TiSi2-type TiGe2, +0.5% biaxial strain in the (001) plane by MS-PBEl -> DOS within ~0.2 eV of EF 0.349 states/eV per atom, energy difference ΔE with respect to the unstrained lattice 0.547 meV/atom, average in-plane stress (tensile positive) 1.298 GPa
Mo3C2 (space group R-3c) by vdW-DF3-opt2 -> DOS within ~0.2 eV of EF 0.740 states/eV per atom
EuFeGe3 (space group I4mm) by PBEsol+U+SOC -> DOS within ~0.2 eV of EF 0.732 states/eV per atom, highest spin moment of any atom 6.630 μ_B, maximum magnitude of the site-projected orbital moment 0.103 μ_B
FeCo3Ga4 (space group P4/mmm) by DFT (PBEsol) (remark: doubtful) -> DOS within ~0.2 eV of EF 0.567 states/eV per atom, spin polarization near the Fermi level -19.31 %